Simulation summary

Compound; Case; Method; Remark; Result
H-terminated Si₀.₅Ge₀.₅(100)-(2×1) with one H per dimer atom; etch step (*Ge)2(*GeH)Si(OH) + H2O(g) → (*Ge)(*GeH)Si(OH)2 + *GeH (H2O breaking the Si-Ge back bond), at the Si atom initially bonded to one O (1.66 Å) and three Ge (2.39, 2.39, 2.46 Å), 2.39 Å bond cleaved, 1.22 nm² surface cell; r2SCAN+rVV10; one random arrangement of the alloy; "transition-state shift in the cell's outward dipole moment, referenced to the surface before the step 0.16 e Å; Hirshfeld charge of the reacting Ge in the TS -0.10 e; Hirshfeld charge of the reacting Si in the TS 0.28 e; Hirshfeld charge of the reacting O in the TS -0.13 e; Hirshfeld charge of the reacting H in the TS 0.10 e; outward dipole moment of the cell with the products adsorbed, relative to the unreacted surface -0.02 e Å"
SiH₂⁻ formation through loss of neutral CF₃ in DEA to gaseous SiH₂(CF₃); -; r2SCAN-D4//ωB97X-D3(BJ); not checked against measurements; Eth (thermochemical, 0 K) 1.39 eV
reaction Rh(Me-amd)* + O* → Rh* + CH3NC(CH3)(O)NCH3* on Rh(111); Me-amd: N,N'-dimethylacetamidinate; RPBE//rev-vdW-DF2; "the saddle is only one stage's, and another may be higher; the barrier may be too low, as DFT didn't follow the whole path; DFT didn't follow the whole path; the top lies below the separated reactants or products"; activation energy relative to the separately adsorbed reactants 1.01 eV
Ta(CO)₂* → Ta(CO)* + CO* on Al-terminated Al₃Ta(110); -; r2SCAN+rVV10//rev-vdW-DF2; this method puts whole depositions too far uphill; reaction energy with each species adsorbed separately 1.00 eV
a-InGaO (In:Ga = 3:1); "O atom (bonded to 3 In and 1 Ga; 2.88 Å from the defect) at an O vacancy (charge 0; the missing O was bonded to 1 In and 2 Ga; nearest metals Ga at 1.6 Å, Ga at 1.9 Å, In at 2.0 Å, Ga at 3.2 Å and In at 3.2 Å)"; HSE06 on r2SCAN geometries; "such values missed their lab check; a learned potential made the glass; the sign means little, as η is near 1"; C_Q(¹⁷O) 2.43 MHz
normal spinel magnesium aluminate; arsenic in an interstitial position; r²SCAN; -; "Bader charge on As for defect charge state q = +5 2.91 e; Bader charge on As for defect charge state q = +3 1.75 e; Bader charge on As for defect charge state q = +2 1.10 e; Bader charge on As for defect charge state q = +1 0.50 e; Bader charge on As for defect charge state q = 0 -0.17 e; Bader charge on As for defect charge state q = -1 -0.84 e"
inward migration of carbon at the Al/Ni-terminated (110) surface of NiAl; 1.4 C/nm², most stable site at depth ≤ 2.15 Å → most stable site at 2.15–4.3 Å depth; BEEF-vdW + harmonic transition-state theory on rescaled rev-vdW-DF2 geometries and vibrations; "not checked against measurements; a whole plane shifted sideways, so it may depend on the slab's size"; "log₁₀(k/s⁻¹) at 200 °C 3.6; log₁₀(k/s⁻¹) at 300 °C 5.3; log₁₀(k/s⁻¹) at 400 °C 6.4"
gas-phase reaction WOBr4 + SiH4 → W(O)HBr3 + SiH3Br; -; ωB97M-V//PBE0-D3(BJ) in PySCF; not checked against measurements; one-step barrier height in enthalpy at 298 K with respect to the free reactants 70.0 kJ mol⁻¹